{"compound": "GaInSc6N8", "space_group": "C2, #5", "method": "DFT-r2SCAN", "calculated energy band gap [eV]": 1.26}
{"compound": "SnCd4SiO8", "space_group": "P2/m, #10", "system": "at 4.5 GPa", "method": "HSE06@PBE", "calculated min. direct gap [eV]": 2.405}